With PBEsol, we obtain for tetragonal Ba3CaN2O in P4/mmm (remark: without LO-TO splitting) a highest optical phonon frequency at Γ of 375 cm⁻¹.